First-principles data

Task: estimate the HSE06 result for a nearest-neighbor Zr_La–V_O pair in A-type lanthanum(III) oxide (charge 0, spin 1/2, on the O site with 4 La at a mean 2.39 Å, about Cs symmetry, nucleus: La with 7 O at 2.37 to 2.77 Å, 5.04 Å from the atom with the most spin) (remark: this charge is never the stable one).
Answer: net spin on the atom (in its Voronoi cell) 0.034 electrons, net p spin on the atom (in its PAW sphere) 0.001 electrons, net d spin on the atom (in its PAW sphere) 0.014 electrons and net f spin on the atom (in its PAW sphere) 0.005 electrons

Task: estimate the r²SCAN on HSE06 geometries result for the Ru_Ti defect in antiferrodistortive strontium titanium oxide (charge 0, spin 1, about C1 symmetry, nucleus: Ru with 6 O at 1.90 to 2.01 Å, part of the defect and with the most spin) (remark: some of the distortion may be the host's own).
Answer: net spin on the atom (in its Voronoi cell) 1.381 electrons

Task: estimate the HSE06 result for a nearest-neighbor F_O–Sr_Hf pair in hafnium zirconate (HfZrO₄) [Pc, No. 7] (polar orthorhombic phase, Hf and Zr in alternate (001) planes, charge 0, spin 1/2, on the O site with 2 Hf and 1 Zr at a mean 2.11 Å, about C1 symmetry, nucleus: Hf with 7 O at 2.09 to 2.19 Å, 2.12 Å from the atom with the most spin) (remark: this charge is never the stable one; the defect's images may have set the spin's place).
Answer: net spin on the atom (in its Voronoi cell) -0.006 electrons, net p spin on the atom (in its PAW sphere) -0.001 electrons and net d spin on the atom (in its PAW sphere) -0.006 electrons

Task: estimate the r²SCAN on HSE06 geometries result for Cl on C's site next to interstitial N in 4H-SiC [P63mc] (4H polytype, charge -1, spin 1/2, on the hexagonal site of C, about Cs symmetry, nucleus: C with 4 Si at 1.85 to 1.89 Å, 4.27 Å from the atom with the most spin, mean of 2 alike).
Answer: net spin on the atom (in its Voronoi cell) 0.010 electrons

Q: What does HSE06 give for the Ta_Al defect in α-aluminium oxide (charge +1, spin 1/2, about C1 symmetry, nucleus: Ta with 6 O at 1.91 to 2.09 Å, part of the defect and with the most spin)?
A: The net spin on the atom (in its Voronoi cell) is 0.720 electrons, the net s spin on the atom (in its PAW sphere) is 0.095 electrons, the net p spin on the atom (in its PAW sphere) is 0.002 electrons, the net d spin on the atom (in its PAW sphere) is 0.733 electrons and the net f spin on the atom (in its PAW sphere) is 0.001 electrons.

Q: What does HSE06 give for Ti on Hf's site next to interstitial H in HfO2 [Pca21] (charge 0, spin 1/2, about C1 symmetry, nucleus: Hf with 7 O at 2.03 to 2.23 Å, 3.89 Å from the atom with the most spin) (remark: the electron may be partly the host's own)?
A: The net spin on the atom (in its Voronoi cell) is 0.002 electrons and the net d spin on the atom (in its PAW sphere) is 0.002 electrons.

Q: What does r²SCAN on HSE06 geometries give for a nearest-neighbor Y_Al–Zr_Al pair in aluminium nitride (AlN) (charge 0, spin 1/2, about Cs symmetry, nucleus: Al with 4 N at 1.86 to 1.90 Å, 3.21 Å from the atom with the most spin, mean of 2 alike)?
A: The net spin on the atom (in its Voronoi cell) is 0.007 electrons.

Task: estimate the HSE06 result for a nearest-neighbor In_Sn–In_Sn pair in rutile tin(IV) oxide [P4₂/mnm, No. 136] (charge 0, spin 1, about Cs symmetry, nucleus: Sn with 6 O at 2.01 to 2.13 Å, 2.13 Å from the atom with the most spin).
Answer: net spin on the atom (in its Voronoi cell) -0.007 electrons, net s spin on the atom (in its PAW sphere) -0.004 electrons, net p spin on the atom (in its PAW sphere) -0.007 electrons, net d spin on the atom (in its PAW sphere) -0.003 electrons and net f spin on the atom (in its PAW sphere) 0.001 electrons

Q: What does DD-PBE0 on HSE06 geometries give for a nearest-neighbor Se_Si–Niᵢ pair in elemental silicon (Si) (charge +1, spin 1/2, about Cs symmetry, nucleus: Si with 1 Ni at 2.31 Å, 3 Si at 2.34 to 2.36 Å and 1 Se at 2.68 Å, 4.21 Å from the atom with the most spin, mean of 2 alike) (remark: probably depends on the cell's size)?
A: The net spin on the atom (in its Voronoi cell) is 0.077 electrons.

Task: estimate the r²SCAN on HSE06 geometries result for a nearest-neighbor F_O–Zr_Si pair in quartz (silicon(IV) oxide) [P3₂21, No. 154] (charge 0, spin 1/2, about C1 symmetry, nucleus: Si with 4 O at 1.61 to 1.62 Å, 4.83 Å from the atom with the most spin) (remark: this charge is never the stable one).
Answer: net spin on the atom (in its Voronoi cell) 0.010 electrons

Q: What does DD-PBE0 on HSE06 geometries give for a nearest-neighbor B_Ga–O_As pair in gallium monoarsenide (GaAs) (charge 0, spin 1/2, about C3v symmetry, nucleus: Ga with 4 As at 2.45 to 2.47 Å, 3.61 Å from the atom with the most spin, mean of 3 alike) (remark: this charge is never the stable one)?
A: The net spin on the atom (in its Voronoi cell) is 0.038 electrons.

Task: estimate the r²SCAN on HSE06 geometries result for a nearest-neighbor Ca_Y–Zr_Y pair in cubic yttrium(III) oxide [Ia3̄, No. 206] (charge -1, spin 1/2, on the Y site with 6 O at a mean 2.28 Å and the Y site with 6 O at a mean 2.28 Å, about C1 symmetry, nucleus: Y with 6 O at 2.27 to 2.33 Å, 3.82 Å from the atom with the most spin).
Answer: net spin on the atom (in its Voronoi cell) 0.102 electrons

Q: What does HSE06 give for Si on Ga's site next to Ti on Ga's site in beta-Ga2O3 [C2/m] (charge +1, spin 1/2, on the Ga site with 4 O at a mean 1.84 Å and the Ga site with 6 O at a mean 2.00 Å, about Cs symmetry, nucleus: Ti with 6 O at 1.96 to 2.14 Å, part of the defect and with the most spin)?
A: The net spin on the atom (in its Voronoi cell) is 0.901 electrons, the net s spin on the atom (in its PAW sphere) is 0.007 electrons, the net p spin on the atom (in its PAW sphere) is 0.007 electrons and the net d spin on the atom (in its PAW sphere) is 0.871 electrons.

Task: estimate the PBEsol on HSE06 geometries result for Al on Si's site next to B on Si's site in HfSiO4 [I41/amd] (charge -1, spin 1/2, about Cs symmetry, nucleus: Hf with 8 O at 2.07 to 2.31 Å, 2.31 Å from the atom with the most spin).
Answer: net spin on the atom (in its Voronoi cell) -0.007 electrons

Task: estimate the PBEsol on HSE06 geometries result for a nearest-neighbor O_P–Si_Ga pair in gallium monophosphide (GaP) (charge -1, spin 1/2, about C1 symmetry, nucleus: Ga with 3 P at 2.42 to 2.57 Å and 1 Ga at 2.81 Å, with the most spin) (remark: this charge is never the stable one).
Answer: net spin on the atom (in its Voronoi cell) 0.144 electrons

Task: estimate the DD-PBE0 on HSE06 geometries result for the Tc_Si defect in beta-trisilicon tetranitride [P6₃/m, No. 176] (charge +1, spin 1, about Cs symmetry, nucleus: Tc with 4 N at 1.83 to 1.92 Å, part of the defect and with the most spin).
Answer: net spin on the atom (in its Voronoi cell) 1.389 electrons